We ran MS-PBEl on the (100) face of HfIr$_2$In in I4/mmm (t$_{film}$ = 8.6 Å) and found that its work function is 4.2 eV. When a neutral gallium vacancy (next to 6 Ga, 4 Hf and 2 Mo) in Hf$_2$MoGa$_5$ in I4/mmm (supercell size: 32 atoms, reference: pure elements) is calculated with SOGGA11 (remark: doubtful: it includes the strain energy of another functional's geometry), the formation energy is 0.9 eV. We ran DFT (LDA) on La2Ni3Ga2 in P21/m and found that its density of states within about 0.4 eV of the Fermi level is 0.680 states/eV per atom. When RbIn$_5$S$_8$ in C2/m is calculated with DFT-PBEsol, the calculated widest gap near the Fermi level is 1.368 eV and the calculated gap between filled and empty levels is 1.368 eV. When the (001) face of Te in Pm-3m (t$_{film}$ = 16.2 Å) is calculated with DFT-r2SCAN, the mean distance to the nearest neighbour is 3.143 Å, the distance between the film's outermost nuclei is 12.59 Å and the shortest distance between two atoms is 3.140 Å. When a neutral zinc vacancy in BaZnO$_2$ in Cmcm (periodic cell with 32 atoms) is calculated with DFT-r2SCAN, the net spin moment of the cell is 2 μB and the largest spin moment on one atom is 0.263 μB. When Mg$_2$La$_3$In in C2/m is calculated with r2SCAN+SOC, the density of states within about 0.4 eV of the Fermi level is 0.922 states/eV per atom. We ran HLE17 on CrNi4 in I4/m and found that its density of states within about 0.2 eV of the Fermi level is 1.222 states/eV per atom.